Simulation summary

Task: estimate the one-shot HSE06 on r2SCAN+rVV10 orbitals and geometries result for a free-standing (001) film of 6 cation layers cut from monoclinic (P21/c) ZrO2 (2×1 cell, bare, doped with 2 Lu for Zr and 1 O vacancy per 54 Å² cell, dopants in the outermost cation layer) (remark: the same calculation in r2SCAN+rVV10 missed its lab check; the doped film is only metastable with the dopants in the middle).
Answer: segregation energy from the film's middle (negative if favorable) -0.375 eV per Lu